{"formula": "BaSrAl8", "sg": "Cmmm", "case": "+0.8% uniaxial strain along [100]", "xc": "HSE06 hybrid DFT", "calculated bandgap [eV]": 0.00}